First-principles data

Calculations on TeMoO6 (P4/mmm, No. 123) (at p = 4.5 GPa) with r²SCAN yield a mean atomic volume of 13 Å³/atom.

With vdW-DF2, we obtain for Sn4AsF4Cl (Cm) (+2% biaxial strain in the (010) plane) a mean atomic volume of 26 Å³/atom.